TlCuO in C2/c (temperature: 300) was studied in Boltzmann equation in r2SCAN+U, where its average lattice thermal conductivity at 300 K (r2SCAN+U) equals 0.33 W/(m K), its lowest directional κ$_{L}$ at 300 K (r2SCAN+U, phonon BTE) equals 0.31 W/(m K), its ratio of maximum to minimum directional lattice thermal conductivity at 300 K from the Boltzmann transport equation with r2SCAN+U equals 1.16, its r2SCAN+U BTE mode-averaged phonon linewidth normalized by frequency at 300 K equals 7.81 % and its off-diagonal share of the phonon thermal conductivity at 300 K in an r2SCAN+U BTE calculation equals 53.90 %.